DFT results

crystal & symmetry & method & remark & result \\
\hline
ordered Sr0.25Ca0.75RuP & No. 107 & PET-OMat-S (machine-learned potential) & - & mean atomic volume 22.1 Å3/atom \\
CaZnIn & No. 12 & N12 & - & mean atomic volume 23.2 Å3/atom \\
Cs2Al2P2S & No. 12 & DFT (PBEsol) & - & bulk elastic modulus 31 GPa \\
Hf2SnN MAX phase & P63/mmc & hybrid DFT (HSE06) & - & mean atomic volume 16.6 Å3/atom \\
KLa2RuO6 & No. 12 & HSEsol & not the ground state & net spin moment 0.30 Bohr magnetons per atom \\
ordered GaP0.2As0.2Sb0.6 & No. 160 & DFT (r2SCAN) & - & mean atomic volume 25.9 Å3/atom \\
WReS3Se & No. 156 & rVV10 & - & calculated energy gap 0.00 eV \\
LiCdPSe4 & I-4 & WC & - & mean atomic volume 26.4 Å3/atom \\